crystal	case	functional	remark	result
Mo on Cu's site in amorphous Cu50Ta50	mean over sites	r2SCAN	not checked against measurements; a learned potential made the glass; some hops differ from the host atom's; only 2 sites gave a value; sites were chosen for an easy hop of the host's atom	dopant–vacancy pair binding energy, adjacent Cu vacancy, positive if attractive 0.33 eV
Ru on Cu's site in amorphous Cu50Zr50	mean over sites	RPBE on r2SCAN geometries	not checked against measurements; a learned potential made the glass; only 1 site gave a value; sites were chosen for an easy hop of the host's atom	dopant–vacancy pair binding energy, adjacent Cu vacancy, positive if attractive 0.13 eV
Mo substituting for Cu in amorphous Cu50Zr50	mean of the per-site values	r2SCAN	not checked against measurements; a learned potential made the glass; some hops differ from the host atom's; only 1 site gave a value; sites were chosen for an easy hop of the host's atom	dopant–vacancy pair binding energy, adjacent Cu vacancy, positive if attractive 0.22 eV
W substituting for Cu in amorphous Cu50Ta50	mean of the per-site values	PBEsol on r2SCAN geometries	not checked against measurements; a learned potential made the glass; only 1 site gave a value; sites were chosen for an easy hop of the host's atom	dopant–vacancy pair binding energy, adjacent Cu vacancy, positive if attractive -0.11 eV; vacancy exchange barrier with a neighboring Cu vacancy 1.13 eV